Task: estimate the rev-vdW-DF2 result for the reaction Sc(MeCp)3* → Sc(cyclo[C(CH2)CHCHCHCH])(MeCp)2* + H* on Al/Sc-terminated Al3Sc(111) (remark: this method missed its lab check).
Answer: activation barrier relative to the adsorbed reactant 1.21 eV and saddle-point energy with respect to the gaseous reactant -0.42 eV

Task: estimate the CCSD(T)//ωB97X-D3(BJ) result for the gas-phase electron-impact dissociative ionization SiFCl3 + e⁻ → Cl⁺ + SiFCl2 + 2e⁻ (remark: not checked against measurements).
Answer: thermodynamic energy threshold E_thr at 0 K 17.72 eV